dizirconium carbide, (001) thin film, about 9 Å thick, with V for the outermost Zr
functional: DFT (PBEsol)
near-Fermi-level density of states (DOS, window half-width ≈ 0.2 eV): 0.879 states/eV per atom